{"formula": "Cu(001) on La2SiO5(−101) (X1 oxyorthosilicate structure)", "xc": "r²SCAN+rVV10", "remark": "this method failed a lab check: a work of adhesion's change between two substrates", "reversible work per unit area to separate the interface into two free surfaces [J/m^2]": 1.02, "metal–substrate work of adhesion W_a (not exceeding 2σ_metal) [J/m^2]": 1.02, "equilibrium wetting angle θ_eq [degrees]": 120}
{"formula": "tetragonal AlGaAs2 (100) [zincblende (110)] deposited on trigonal CaMg2Sb2 (0001)", "xc": "r²SCAN+rVV10", "work per unit area to separate the interface into two free surfaces [J/m^2]": 0.81, "minimum interfacial distance [Å]": 2.55, "interfacial dipole [eV]": 1.10}